1. orthorhombic Ta2Sb2S7 (space group No. 44), point defect Br_S, crystallographic site 4d, (x, y, z) = (0, 0.39, 0.58): r2SCAN+rVV10 with HSE06 band edges (remark: further charges may be stable) (0/+) defect level above the top of the valence band 0.64 eV, donor ionization energy (0/+) 0.01 eV